Calculated properties

With PBEsol, we obtain for Ta diffusion along the Σ3 (111)[1-10] symmetric tilt grain boundary in fcc Cu (remark: the same calculation in r2SCAN missed its lab check) a migration energy of the substitutional tantalum–copper vacancy complex along [11̄0] of 0.75 eV and a migration energy of the substitutional tantalum–copper vacancy complex along [112̄] of 0.75 eV.